First-principles data

ordered Sn1.5Si1.5N4 [P-6] by GLLB-SC -> CBM effective mass 0.31 m_e
ordered Mg0.25Zn0.75O [Cc], -2% equibiaxial strain in (001) by PBEsol -> CBM effective mass 0.21 m_e
YLuO3 [Pm-3m] by PBEsol -> CBM effective mass 0.55 m_e
Li8HfO6 [R-3], +2% biaxial strain in the (0001) plane, other dimensions held by PBE -> CBM effective mass 0.63 m_e
ordered Ga0.5Al0.5N [P3m1], -1.5% equibiaxial strain in (11-20) by LDA -> CBM effective mass 0.26 m_e
Sn4Ge2HfSiO16 [Fmmm] by PBE -> CBM effective mass 0.22 m_e
CsTlPtCl3Br3 [R3m] by PBE -> CBM effective mass 0.74 m_e
Hf2N2S [P6_3/mmc], -4.5% equibiaxial strain in (0001) by PBEsol -> CBM effective mass 0.38 m_e